First-principles data

Calculations on aluminum gallium nitride (AlGa4N5) in I4/m with PET-OMAD-S+D3(BJ) (machine-learned potential) yield an atomic volume of 9 A^3/atom.